First-principles data

[rev-vdW-DF2] bare W(110), ordered monolayer of the thiol C12H23F3S (R-SH → RS* + ½ H2, R = 12,12,12-trifluorododecyl), 4.72 molecules per nm², 1 per cell (remark: this kind of calculation missed its lab check; such tilts were far too large): cant angle of the chains from the surface normal = 34 °